formula & case & theory & shortest Sb–O separation, defect charge 0 [Å] & off-centre displacement of the Sb atom at charge 0 [Å] & shortest Sb–O separation, defect charge -2 [Å] & off-centre displacement of the Sb atom at charge -2 [Å] & shortest Sb–O separation, defect charge -3 [Å] & off-centre displacement of the Sb atom at charge -3 [Å] \\
\hline
MgAl2O4 spinel & Sb substituting for Al & HSE06 hybrid DFT & 2.19 & 0.01 & 2.24 & 0.01 & 2.34 & 0.07 \\